## (101) surface of α-cristobalite SiO$_2$ with a single-silanol density of 4.9 nm⁻², C atom (bonded to 3 H and Ga; one of 2 alike) of intact adsorbed GaMe2Cl, adsorbed at an areal density of 0.61/nm²
HSE06 ΔSCF on r²SCAN+rVV10 geometries results
remark: not checked against measurements
core-level C 1s binding-energy shift (relative to C bonded to 3 H and Ga in gaseous GaMe2Cl): -0.90 eV